Calculated properties

r2SCAN meta-GGA run on V4Sn2CN (P-3m1, no. 164) finished: mean V Bader volume = 9.9 Å³, mean Sn Bader volume = 23.6 Å³, mean C Bader volume = 11.8 Å³, mean N Bader volume = 10.7 Å³
r2SCAN meta-GGA run on Sc6AgIn3 intermetallic (P21/m, no. 11) finished: mean Sc Bader volume = 14.3 Å³, mean Ag Bader volume = 33.8 Å³, mean In Bader volume = 34.8 Å³
r²SCAN+U run on LiMnVF6 (P42nm) finished: mean Li Bader volume = 3.1 Å³, mean Mn Bader volume = 9.9 Å³, mean V Bader volume = 7.8 Å³, mean F Bader volume = 14.0 Å³
r2SCAN meta-GGA run on ScPdPtAg (Pmmm) finished: mean Sc Bader volume = 9.9 Å³, mean Pd Bader volume = 17.8 Å³, mean Pt Bader volume = 21.1 Å³, mean Ag Bader volume = 16.4 Å³
r2SCAN meta-GGA run on calcium niobium oxide CaNb2O6 (Pbcn, no. 60) finished: mean Ca Bader volume = 11.5 Å³, mean Nb Bader volume = 9.4 Å³, mean O Bader volume = 13.8 Å³
r2SCAN meta-GGA run on cesium zinc fluoride CsZnF4 (C2/c, no. 15) finished: mean Cs Bader volume = 32.8 Å³, mean Zn Bader volume = 7.5 Å³, mean F Bader volume = 14.4 Å³
r²SCAN+U run on scandium chromium fluoride ScCrF5 (P21/c, no. 14) finished: mean Sc Bader volume = 8.1 Å³, mean Cr Bader volume = 12.4 Å³, mean F Bader volume = 16.2 Å³
r2SCAN meta-GGA run on YAsP4 (P21/m, no. 11) finished: mean Y Bader volume = 16.0 Å³, mean As Bader volume = 25.5 Å³, mean P Bader volume = 21.3 Å³